First-principles data

[transition-state theory on HSE06-D3(BJ)//r2SCAN+rVV10] β-Si3N4(0001) with 6.0 Si-H and 6.0 NH per nm², reaction Ru(dmbd)(CO)3 → Ru(dmbd)(CO)2* + CO (Ru(dmbd)(CO)3 = tricarbonyl(2,3-dimethylbutadiene)ruthenium), 1.50 nm² cell, gas at 10 Pa (remark: r2SCAN+rVV10 missed its lab check on sticking probabilities): Arrhenius activation energy referenced to the adsorbed state at 250 °C = 2.11 eV, log10(k/s⁻¹) from the adsorbed state at 250 °C = -6.1, log10(k_rev/s⁻¹) at 250 °C = 8.6, log10 of the reaction probability per surface collision at 250 °C = -18.2
[transition-state theory on rev-vdW-DF2//r2SCAN+rVV10] clean TiN(100), reaction C2H3O2* + H2 → AcOH + H* at a full inhibitor layer of acetic acid (bound by AcOH → C2H3O2* + ½ H2; 5.6 per nm²), 1.78 nm² slab cell, gas phase at 10 Pa (remark: r2SCAN+rVV10 missed its lab check on layers' densities and losses; a lower path may exist; the saddle may be that of another motion; the top comes before the co-reactant splits): Arrhenius activation energy referenced to the adsorbed state at 250 °C = 1.24 eV, log10(k/s⁻¹) from the adsorbed state at 250 °C = -0.1, log10(k_rev/s⁻¹) at 250 °C = 12.7, log10 of the reaction probability per surface collision at 250 °C = -24.3
[transition-state theory on rev-vdW-DF2//r2SCAN+rVV10] amorphous HfO2 with 6.7 OH per nm², reaction O-H* + Hf(NO3)4 → O-Hf(NO3)3* + HNO3 at a full inhibitor layer of butanethiol (bound by BuSH + OH* → C4H9S* + H2O; 3.3 per nm²), less one molecule per cell,, 1.19 nm² cell, gas at 10 Pa (remark: not checked against measurements; a higher saddle may lie on the way; an unconfirmed saddle; one patch of a glass that a learned potential made; with estimated vibrations): Arrhenius activation energy referenced to the adsorbed state at 250 °C = 0.46 eV, log10(k/s⁻¹) from the adsorbed state at 250 °C = 8.7, log10 of the reaction probability per surface collision at 250 °C = 0.0
[transition-state theory on ωB97M-V//r2SCAN+rVV10] non-crystalline SiO2 with 4.1 surface OH groups per square nanometer, reaction OH* + Si(OH)(OtBu)3 → C12H27O4Si* + H2O (Si(OH)(OtBu)3 = tris(tert-butoxy)(hydroxy)silane) at a full inhibitor layer of (dimethylamino)trimethylsilane (bound by SiMe3(NMe2) + H* → SiC3H9* + C2H7N; 2.8 per nm²), less one molecule per cell,, 1.45 nm² slab cell, gas phase at 10 Pa (remark: not checked against measurements; one patch of a glass that a learned potential made; the slab has a lower form; with estimated vibrations): Arrhenius activation energy referenced to the adsorbed state at 250 °C = 1.46 eV, log10(k/s⁻¹) from the adsorbed state at 250 °C = -1.6, log10(k_rev/s⁻¹) at 250 °C = 5.6, Arrhenius activation energy for desorption of the gaseous product at 250 °C = 0.30 eV, log10 of the desorption rate constant of the gaseous product in s⁻¹ at 250 °C = 9.2, log10 of the reaction probability per surface collision at 250 °C = -12.4
[transition-state theory on r2SCAN+rVV10] Cu(111) (clean surface), reaction HfCl4 → HfCl3* + Cl* at a full inhibitor layer of isopropanol (bound by iPrOH → C3H7O* + ½ H2; 3.4 per nm²), less one molecule per cell,, 1.48 nm² slab cell, gas phase at 10 Pa (remark: not checked against measurements; a lower path may exist; with estimated vibrations): Arrhenius activation energy referenced to the adsorbed state at 250 °C = 0.31 eV, log10 of the prefactor of the reaction from the adsorbed state in s⁻¹ at 250 °C = 13.1, log10(k/s⁻¹) from the adsorbed state at 250 °C = 10.1, log10(k_rev/s⁻¹) at 250 °C = 10.5, log10(forward TOF / s⁻¹) at 250 °C, without the back reaction = 4.1
[transition-state theory on rev-vdW-DF2//r2SCAN+rVV10] Pt(111) (clean surface), reaction C5H7O2* + H2 → Hacac + H* at a full inhibitor layer of acetylacetone (enol) (bound by Hacac → C5H7O2* + ½ H2; 2.4 per nm²), 1.67 nm² slab cell, gas phase at 10 Pa (remark: r2SCAN+rVV10 missed its lab check on layers' densities and losses; the saddle may be that of another motion): Arrhenius activation energy referenced to the adsorbed state at 250 °C = 0.38 eV, log10(k/s⁻¹) from the adsorbed state at 250 °C = 6.9, log10(k_rev/s⁻¹) at 250 °C = 6.1, log10 of the reaction probability per surface collision at 250 °C = -5.3
[transition-state theory on rev-vdW-DF2//r2SCAN+rVV10] bare Mo(110), reaction MoF6 → MoF4* + F* + F* at a full inhibitor layer of butanethiol (bound by BuSH → C4H9S* + ½ H2; 5.9 per nm²), 1.54 nm² cell, gas at 10 Pa (remark: not checked against measurements; each molecule is taken to wait as the bound ion; from a constrained structure, not a true saddle; the adsorbed precursor is ionized, so this holds only at about one per cell; the inhibitors move aside, over an unknown barrier; the top may be a constrained point on the way into the layer; with estimated vibrations): Arrhenius activation energy referenced to the adsorbed state at 400 °C = 1.82 eV, log10(k/s⁻¹) from the adsorbed state at 400 °C = -1.4, log10(forward TOF / s⁻¹) at 400 °C, without the back reaction = -4.2
[transition-state theory on HSE06-D3(BJ)//r2SCAN+rVV10] model native oxide of Mo: a-MoO3, 4.1 OH nm⁻², reaction O-H* + Ru(EtCp)(dmpd) → O-Ru(EtCp)* + Hdmpd (Ru(EtCp)(dmpd) = (2,4-dimethylpentadienyl)(ethylcyclopentadienyl)ruthenium), 1.46 nm² slab cell, gas phase at 10 Pa (remark: r2SCAN+rVV10 missed its lab check on sticking probabilities; an electron probably moves on adsorption; an upper limit; from a constrained structure, not a true saddle; its electronic state is in doubt; one patch of a glass that a learned potential made; the adsorbed molecule is an ion; with estimated vibrations): Arrhenius activation energy referenced to the adsorbed state at 250 °C = 1.89 eV, log10(k/s⁻¹) from the adsorbed state at 250 °C = -6.3
[transition-state theory on HSE06-D3(BJ)//r2SCAN+rVV10] wurtzite CoO(0001) with 5.7 bridging OH per nm² (a model of native cobalt oxide), reaction [C4H9O3P]H* + MoCl5 → [C4H9O3P]MoCl4* + HCl at a full inhibitor layer of butylphosphonic acid (bound by BuPO3H2 → PC4H10O3* + H*; 2.8 per nm²), 1.40 nm² slab cell, gas phase at 10 Pa (remark: not checked against measurements; an unconfirmed saddle; its electronic state is in doubt; with estimated vibrations): Arrhenius activation energy referenced to the adsorbed state at 400 °C = 0.64 eV, log10(k/s⁻¹) from the adsorbed state at 400 °C = 8.4, log10 of the reaction probability per surface collision at 400 °C = -0.4
[transition-state theory on r2SCAN+rVV10] bare Ru(0001), reaction C2F3O2* + H2O → CF3COOH + OH* at a full inhibitor layer of CF3COOH (bound by CF3COOH → C2O2F3* + ½ H2; 6.3 per nm²), 1.57 nm² cell, gas at 10 Pa (remark: this method missed its lab check on layers' densities and losses): Arrhenius activation energy referenced to the adsorbed state at 250 °C = 1.19 eV, log10 of the prefactor of the reaction from the adsorbed state in s⁻¹ at 250 °C = 13.0, log10(k/s⁻¹) from the adsorbed state at 250 °C = 1.6, log10(k_rev/s⁻¹) at 250 °C = 11.6, log10 of the reaction probability per surface collision at 250 °C = -3.9
[transition-state theory on optB88-vdW//r2SCAN+rVV10] (110) face of tungsten with a half monolayer of atomic oxygen adsorbed in threefold hollow positions (2×1 periodicity), reaction RuCp2 → C10H9Ru* + H* (by C-H scission, on the surface's metal atoms; RuCp2 = bis(cyclopentadienyl)ruthenium), 1.13 nm² slab cell, gas phase at 10 Pa (remark: r2SCAN+rVV10 missed its lab check on sticking probabilities): Arrhenius activation energy referenced to the adsorbed state at 250 °C = 0.61 eV, log10(k/s⁻¹) from the adsorbed state at 250 °C = 6.2, log10(k_rev/s⁻¹) at 250 °C = 4.9, log10 of the reaction probability per surface collision at 250 °C = -3.6
[transition-state theory on HSE06-D3(BJ)//r2SCAN+rVV10] non-crystalline Al2O3 with 7.2 surface OH groups per square nanometer, reaction C8H11O2Si* + H2 → C8H12O2Si + H* at a full inhibitor layer of trimethoxy(phenyl)silane (bound by SiPh(OMe)3 + H* → SiC8H11O2* + CH4O; 1.8 per nm²), 1.11 nm² slab cell, gas phase at 10 Pa (remark: r2SCAN+rVV10 missed its lab check on layers' densities and losses; a higher saddle may lie on the way; one patch of a glass that a learned potential made; the slab has a lower form): Arrhenius activation energy referenced to the adsorbed state at 250 °C = 1.95 eV, log10(k/s⁻¹) from the adsorbed state at 250 °C = -8.3, log10 of the reaction probability per surface collision at 250 °C = -21.8